formula & case & functional & remark & result \\
\hline
β-Ga2O3 (C2/m) with Sn on 1.67% of the Ga sites (6.3×10²⁰ cm⁻³) & periodic array of neutral dopants, site beside 6 O, at the undoped r2SCAN lattice, site symmetry m, no spin-orbit coupling & LAK on r²SCAN geometries & not checked against measurements & calculated band gap Eg of the undoped host 3.245 eV \\
silicon & point defect Ti_Si, charge state 0, 1×10²⁰ defects per cm³ & r²SCAN + T-matrix and Boltzmann transport & this method missed its lab check & κL (300 K, defect mass perturbation only) 138 W/mK; κ_lat at 300 K with the defect modeled as a pure force-constant perturbation 81.1 W/mK \\
gas-phase reaction MoCpEt(CO)3 → MoCp(CO)3 + Et & - & PBE0-D3(BJ) & - & ΔH_diss(298 K) of the bond 168.3 kJ/mol; entropy of reaction at 298 K and 1 bar 206 J/(mol K) \\
single hydrogen atom at an oxygen vacancy site in amorphous In-Sn-Zn oxide, cation ratio In:Sn:Zn = 3:1:2 & two H–In bonds (1.90 Å, 2.05 Å), first O neighbour of H at 2.67 Å, defect in the +1 charge state & r²SCAN & a learned potential made the glass; this method's wavenumbers just missed their lab check & largest harmonic wavenumber of the hydrogen vibrations 1329 cm^-1; Bader atomic charge of H -0.47 e \\